First-principles data

When TiSnS2Se2 (space group Pm) is calculated with PBE+D3(BJ), the energy of formation is -0.79 eV/atom. When the (110) face of B3 AlP (7.7 Å film) is calculated with HSE06, the ionization energy is 6.33 eV. We ran WC on the (110) surface of TiTaRu2 (space group P4/mmm) (4.3 Å film) and found that its work function is 4.18 eV. When Ga5Al3N3Sb4As (space group P3m1) is calculated with SevenNet-0 (machine-learned potential), the highest zone-centre vibration of the computed cell is 608.7 cm⁻¹. We ran LDA on the (110) face of MoB4 (space group Immm) (7.6 Å film) and found that its work function is 5.31 eV. When ZrSiO4 (space group I-4m2) is calculated with PBEsol, the highest zone-centre vibration of the computed cell is 1118 cm⁻¹. When a neutral Ge vacancy in chalcopyrite-type ZnGeP2 (32-atom cell) is calculated with PBE, the calculated widest gap near the Fermi level is 0.725 eV and the calculated gap between filled and empty levels is 0.000 eV. When undoped ZnGeP2 (I-42d) is measured, the band gap is 2.2 eV. When the (001) face of ordered RuGe0.5Si0.5 (space group P21) (14.5 Å film) is calculated with r2SCAN, the work function is 4.57 eV.